Computed values

the reaction AlHF* → AlF* + H* on Mo(110); rev-vdW-DF2; Al-H bond length in the transition state (breaking bond) 2.19 Å; modulus of the imaginary harmonic frequency of the transition structure on a rigid slab 434 1/cm; Q$_{ads}$^TS (Bader, net) 0.01 e
formation of Al(N(CH$_3$)$_3$)* and H* from AlH(N(CH$_3$)$_3$)* on the (111) face of rhodium; rev-vdW-DF2; Al-H bond length in the transition state (breaking bond) 2.47 Å; modulus of the imaginary harmonic frequency of the transition structure on a rigid slab 361 1/cm; Q$_{ads}$^TS (Bader, net) 1.70 e
surface reaction AlH(CH$_3$)$_2$Br(ads) + TaBr$_4$(ads) → Al(CH$_3$)$_2$Br(ads) + TaHBr$_4$(ads) on Al-terminated Al$_3$Ta(110); rev-vdW-DF2 (remark: close to its periodic image, so may depend on the cell's size; the barrier may be too low, as DFT didn't follow the whole path; a much lower path may exist); Al-H bond length in the transition state (breaking bond) 2.81 Å; length of the forming H-Ta bond in the transition state 2.34 Å; modulus of the imaginary harmonic frequency of the transition structure on a rigid slab 1000 1/cm; Q$_{ads}$^TS (Bader, net) -3.16 e; zero-point energy correction to the forward activation energy -0.06 eV
AlHI$_2$* → AlI$_2$* + H* on the Al-terminated Al$_3$Ti(110) surface; rev-vdW-DF2; Al-H bond length in the transition state (breaking bond) 2.86 Å; modulus of the imaginary harmonic frequency of the transition structure on a rigid slab 478 1/cm; Q$_{ads}$^TS (Bader, net) -1.41 e; zero-point energy correction to the forward activation energy -0.07 eV